Computed values

- H/Si(001)-(2×1), H-covered everywhere but the reaction site, reaction SnH4(g) → SnH3* + H* (dissociative adsorption) at the two atoms of one dimer (bare Si and bare Si), 2.36 nm² supercell: RPBE//r2SCAN+rVV10 (remark: not checked against measurements) adsorption energy prior to reaction, negative for binding -0.10 eV, E(product) − E(separated reactants) -2.07 eV
- α-cristobalite SiO2(101) surface with a single-silanol density of 4.9 nm⁻², reaction O-SiH2(NEt2)* + O → O-SiH(NEt2)* + OH (hydrogen abstraction by a radical; following O-H* + SiH2(NEt2)2 → O-SiH2(NEt2)* + HNEt2; the grafted Si is bonded to one O of the surface), 1.63 nm² supercell: HSE06-D3(BJ)//r2SCAN+rVV10 (remark: not checked against measurements) adsorption energy prior to reaction, negative for binding -0.08 eV, reaction energy after desorption of the gaseous product, relative to the separated reactants -0.47 eV